DFT results

aqueous oxidation of the Si-Si bond of SiH(SiH3)2-SiH3 (a cluster model of silicon) by peracetic acid with HF, 3 extra explicit H2O, preassociated etchant at 1 mol/L, concerted oxidation; ωB97M-V/SMD//B3LYP-D4 (remark: this method missed its lab check; the change with temperature is unreliable); Gibbs energy barrier at 80 °C (largest rise from the reactants or any minimum reached first) 128.4 kJ/mol; log10 of the Eyring rate per bond in s⁻¹ (80 °C, 1 mol/L of preassociated etchant) -6.1
Si-Ge bond breaking by HF2⁻(aq) in SiGe modeled as a SiH(GeH3)2-GeH3 cluster, associative pathway, 3 additional explicit waters, etchant concentration 1 mol/L; ωB97M-V/SMD//B3LYP-D4 (remark: this method missed its lab check; the change with temperature is unreliable; rough, as its top isn't a saddle; ωB97M-V's barriers for Ge and SiGe are far above those from measured etch rates); Gibbs energy barrier at 80 °C (largest rise from the reactants or any minimum reached first) 98.8 kJ/mol; log10 of the Eyring rate per bond in s⁻¹ (80 °C, 1 mol/L of etchant) -1.7
H3PO4-promoted aqueous-phase hydrolysis of the Si-O linkage in the Si(OH)2F-OSi(OH)3 cluster representing SiO2, associative pathway, 3 additional explicit waters, etchant concentration 1 mol/L; ωB97M-V/SMD//B3LYP-D4 (remark: this method missed its lab check; the change with temperature is unreliable); Gibbs energy barrier at 80 °C (largest rise from the reactants or any minimum reached first) 63.0 kJ/mol; log10 of the Eyring rate per bond in s⁻¹ (80 °C, 1 mol/L of etchant) 3.6; Gibbs energy barrier at 160 °C (largest rise from the reactants or any minimum reached first) 82.7 kJ/mol; log10 of the Eyring rate per bond in s⁻¹ (160 °C, 1 mol/L of etchant) 3.0
aqueous cleavage of the Si-O bond of SiF3-OB(OH)3⁻ (a cluster model of borosilicate glass) by F⁻, associative pathway, 3 additional explicit waters, etchant concentration 1 mol/L; ωB97M-V/SMD//B3LYP-D4 (remark: this method missed its lab check; the change with temperature is unreliable; continuum solvation is poor at so high a charge); Gibbs energy barrier at 80 °C (largest rise from the reactants or any minimum reached first) 61.4 kJ/mol; log10 of the Eyring rate per bond in s⁻¹ (80 °C, 1 mol/L of etchant) 3.8